DFT results

Formula & Space group & System & Theory & Remark & Result \\
\hline
hexagonal V$_4$GeAsN$_2$ & P$\bar{6}$m2 & - & DFT-r2SCAN & - & universal anisotropic index 0.56 \\
Fe4CoGe2 & R-3m & - & r²SCAN+SOC & - & magnetic anisotropy constant K -0.18 MJ/m³; anisotropy energy E$_{ani}$ -0.019 meV per magnetic atom \\
orthorhombic CrNiPt$_3$ & Cmcm & - & DFT-r2SCAN & - & η$_Q$(Cr) 0.73 \\
monoclinic AuGe$_2$S$_2$ & C2/m & gold-197 Mössbauer spectra & r²SCAN+rVV10 & - & quadrupolar splitting for Au -3.70 mm/s; V$_{zz}$(Au) -34.9 ×10²¹ V/m²; η$_Q$(Au) 0.01 \\
SrSe2 & Pnma & - & r²SCAN+rVV10 shifted to the HSE06 gap & - & optical absorption coefficient for vertical transitions at a wavelength of 589 nm 41 per μm \\
orthorhombic Sr$_2$GdCu$_2$GaO$_7$ & Ima2 & - & DFT-r2SCAN & - & AFM ordering temperature (T$_N$) 221 K \\
cubic Ba$_2$TmNbO$_6$ & Fm$\bar{3}$m & Ti-for-Nb substitution, defect formation energy minimized over growth conditions & r²SCAN with HSE06 band edges & - & formation energy E$_f$ of the defect with charge 0 for a Fermi level at the top of the valence band 0.93 eV; formation energy E$_f$ of the defect with charge -1 for a Fermi level at the top of the valence band 1.86 eV \\
SrNb2O6 & P21/c & W on Nb's site, site 4e at 0.01 0.53 0.14 & r²SCAN with HSE06 band edges & - & PL FWHM (300 K, hole capture, initial charge 0) 0.62 eV \\
monoclinic Rb$_2$Cr$_2$NpS$_6$ & C2/m & - & r²SCAN shifted to the HSE06 gap & - & computed offset of the absorption onset above the band gap 0.55 eV; optical absorption edge at 10 μm⁻¹ (direct transitions only) 3.45 eV; optical absorption coefficient for vertical transitions at a wavelength of 589 nm 0.00 per μm; ideal solar cell efficiency for a 0.5 μm thick absorber with direct absorption only 4.1 % \\
rhombohedral ZrAl$_8$C$_7$ & R$\bar{3}$m & - & r²SCAN+SOC & The undoped crystal's own electrons and holes change the coefficient by 10 μV/K or more up to 10²⁰ per cm³ at 300 K, up to 10²¹ at 600 K and up to 10²¹ at 900 K, and the second set's often at heavier doping and lower temperature too. Those values, of which some even have their sign reversed, hang on the overlap, and on giving electrons and holes the same relaxation time. r2SCAN can close a real gap. HSE06 gives these bands a gap of 0.30 eV & intrinsic σ/τ along c at 300 K 0.84 ×10¹⁸ per Ω m s; intrinsic σ/τ along c at 600 K 0.95 ×10¹⁸ per Ω m s; intrinsic σ/τ along c at 900 K 1.2 ×10¹⁸ per Ω m s \\
monoclinic MnAsF2 & P21/m & - & r²SCAN+U+rVV10 & - & largest sphere-integrated spin magnetic moment 4.26 μB \\
rhombohedral CaBiO$_3$ & R3 & - & DFT-r2SCAN & - & root-mean-square displacement of calcium along the c axis at 298 K 0.090 Å; 298 K rms displacement ⟨u_⊥c²⟩^(1/2) of calcium atoms 0.080 Å; root-mean-square displacement of bismuth along the c axis at 298 K 0.071 Å; 298 K rms displacement ⟨u_⊥c²⟩^(1/2) of bismuth atoms 0.077 Å; root-mean-square displacement of oxygen along the c axis at 298 K 0.097 Å; 298 K rms displacement ⟨u_⊥c²⟩^(1/2) of oxygen atoms 0.091 Å \\
Rb2LiHg3F12 & R-3 & - & DFT-r2SCAN & - & net magnetization 0.17 Bohr magnetons per atom \\
Hf2FeAu & P4/mmm & - & DFT-r2SCAN & - & largest spin-wave velocity 40 km/s; lowest magnon velocity 33 km/s \\
rhombohedral Mg$_2$Ir$_3$Ge & R$\bar{3}$m & - & DFT-r2SCAN & metallic, and in good metals electrons carry most of the heat & speed of longitudinal sound waves 4.79 km/s; shear wave velocity 2.40 km/s; mean sound speed 2.69 km/s; Debye temperature (Θ$_D$) 318 K; κ$_{ph}$,min 0.84 W/m·K \\
monoclinic CuZnGaSe$_3$ & Cm & H in an interstitial position & DFT-HSE06 & - & (+/-) thermodynamic transition level above the valence band edge 0.88 eV; (+/-) thermodynamic transition level below the conduction band edge 0.31 eV \\
columbite-type ZnV$_2$O$_6$ & - & Cl-for-O substitution, Wyckoff position 8d at (0.08, 0.12, 0.6), chemical potential limit that minimizes the defect formation energy & r²SCAN with HSE06 band edges & further charges may be stable & formation energy E$_f$ of the defect with charge +1 for a Fermi level at the top of the valence band -0.46 eV \\
CaEu2(BO3)2 & C2/m & - & r²SCAN+U & - & Curie temperature 8.9 K; mean-field critical temperature 21 K; Curie–Weiss θ 21 K; magnon bandwidth 2.7 meV; spin wave stiffness D 2.1 meV Å²; A$_{ex}$ 0.09 pJ/m \\
hexagonal Ru$_2$B$_3$ & P6$_3$/mmc & - & r²SCAN+SOC & The undoped crystal's own electrons and holes change the coefficient by 10 μV/K or more up to 10²¹ per cm³ at 300 K, up to 10²¹ at 600 K and up to 10²¹ at 900 K, and the second set's often at heavier doping and lower temperature too. Those values hang on the overlap, and on giving electrons and holes the same relaxation time. r2SCAN can close a real gap & Seebeck coefficient S of the undoped material at 600 K 4 uV/K; Seebeck coefficient S of the undoped material at 900 K 6 uV/K \\
orthorhombic PtCuAuZn & Pmmm & gold-197 Mössbauer spectra & DFT-r2SCAN & - & quadrupolar splitting for Au 2.27 mm/s; V$_{zz}$(Au) 20.6 ×10²¹ V/m²; η$_Q$(Au) 0.49 \\
orthorhombic PtOF$_2$ & Pca2$_1$ & F on the O site, equilibrated with the crystal's decomposition phases & r²SCAN+rVV10 with HSE06 band edges & - & formation energy E$_f$ of the defect with charge +1 for a Fermi level at the top of the valence band -0.16 eV \\
tetragonal HfNi$_9$Al$_2$ & P4/mmm & - & r²SCAN+SOC & - & magnetic anisotropy constant K -0.081 MJ/m³; anisotropy energy E$_{ani}$ -0.017 meV per magnetic atom \\
LaRuSbO6 & P312 & - & DFT-r2SCAN & - & net magnetization 0.00 Bohr magnetons per atom \\
trigonal SbTe & P$\bar{3}$m1 & hole-type charge carriers & r²SCAN+SOC & The undoped crystal's own electrons and holes change the coefficient by 10 μV/K or more up to 10¹⁹ per cm³ at 300 K, up to 10²⁰ at 600 K and up to 10²⁰ at 900 K, and the second set's often at heavier doping and lower temperature too. Those values hang on the overlap, and on giving electrons and holes the same relaxation time. r2SCAN can close a real gap. HSE06 gives these bands no gap & Seebeck coefficient α for a doping density of 1e+21/cm³ at 300 K 9 uV/K \\
tetragonal Hf$_2$FePd & P4/mmm & - & DFT-r2SCAN & - & mean spins by Hirshfeld partitioning (Fe) 1.69 μB \\
amorphous Nb$_{0.8}$Y$_{0.2}$O$_{2.3}$/monolayer WSe$_2$ interface & - & - & r²SCAN with hybrid band edges & a learned potential made the glass; this method failed its lab check & conduction band discontinuity (Nb$_{0.8}$Y$_{0.2}$O$_{2.3}$ relative to WSe$_2$) -0.102 eV \\
cubic antiperovskite Ca$_3$GeO & - & N-for-Ge substitution & DFT-HSE06 & - & (+/0) thermodynamic transition level above the valence band edge 0.37 eV; (+/0) thermodynamic transition level below the conduction band edge 0.12 eV \\
orthorhombic Fe$_3$Ni$_2$Ir & Cmmm & - & DFT-r2SCAN & - & V$_{zz}$(Ir) 6.40 ×10²¹ V/m²; η$_Q$(Ir) 0.24; magnitude of the Ir quadrupole coupling constant 126 MHz; highest pure quadrupole resonance frequency of iridium 63.8 MHz \\
trigonal TlMnSbI$_6$ & P312 & - & r²SCAN+SOC & - & orbital moment μ$_L$ of Mn for spins parallel to the c axis 0.028 μB; Mn orbital moment for magnetization along [1 $\bar{1}$ 0] 0.029 μB \\
orthorhombic YCoZn & Pnma & - & DFT-r2SCAN & - & Curie–Weiss θ 148 K \\
Sr5Si2Sb & I4/mcm & - & DFT-r2SCAN & - & computed E$_g$^dir 0.41 eV; computed fundamental gap including spin–orbit effects 0.27 eV \\
monoclinic Bi$_{10}$O$_{12}$(SeO$_4$)$_3$ & C2 & Pb-for-Bi substitution, 4c site (0.24, 0.5, 0.82), in equilibrium with the host's decomposition products & r²SCAN with HSE06 band edges & further charges may be stable & formation energy (E$_F$ = E$_g$/2) -0.01 eV \\